Simulation summary

a (1 0 0)-oriented ThCuAsO surface (space group No. 129) (slab thickness = 7.9 Å) was studied in N12-SX, where its calculated band gap equals 0.38 eV. A sheet of WMoVSe6 (space group Cm) (1 layer) was studied in LDA, where its calculated band gap equals 0.00 eV. the calcium silver bismuth antimonide Ca2Ag2BiSb (space group No. 26) was studied in PBEsol0, where its calculated band gap equals 0.87 eV. a (1 0 0)-oriented BaSr3Sb2O surface (space group No. 107) (slab thickness = 5.0 Å) was studied in PBEsol, where its calculated band gap equals 0.79 eV. Within vdW-DF-cx, the (1 0 0) surface of La-Ir-In compound LaIr2In2 (space group No. 139) (slab thickness = 6.4 Å) is found to have a calculated band gap of 0.00 eV. Within PBEsol, CaH4O2Br2 (space group No. 12) is found to have a calculated band gap of 4.80 eV. The (010) surface of Ru5Rh (space group Cm) (6.7 Å film) was studied in HSE06, where its calculated band gap equals 0.00 eV. Within HSE12s, the (0 0 1) surface of potassium sodium zinc selenide KNaZnSe2 (space group No. 15) (slab thickness = 10.8 Å) is found to have a calculated band gap of 2.86 eV. Within HSE12+SOC, the (1 1 0) surface of Hf-Zr-Mo-Zn compound HfZrMoZn (space group No. 99) (slab thickness = 9.5 Å) is found to have a calculated band gap of 0.00 eV. Within PBEsol, a (0 0 1)-oriented Ag2PO4 surface (space group No. 70) (slab thickness = 14.8 Å) is found to have a calculated band gap of 0.00 eV. Ag2Cr2SiS6 (space group No. 12) was studied in HSE06 (remark: not the ground state), where its calculated band gap equals 1.79 eV. Within HSE06, the copper silver molybdenum telluride CuAg3Mo2Te8 (space group No. 22) is found to have a calculated band gap of 0.46 eV. Within rVV10, a two-dimensional crystal of VSnSSe3 (space group No. 6) (1 layer thick) is found to have a calculated band gap of 0.00 eV. Within HSE06, the (1 1 0) surface of Hf-Ir-Au compound Hf4IrAu (space group No. 123) (slab thickness = 6.8 Å) is found to have a calculated band gap of 0.00 eV. The (10-10) surface of cadmium cobalt fluoride CdCo2F6 (space group No. 162) (slab thickness = 13.4 Å) was studied in HISS, where its calculated band gap equals 5.22 eV. The (100) surface of FePt2Ni (space group I-4m2) (9.3 Å film) was studied in HISS, where its calculated band gap equals 0.00 eV.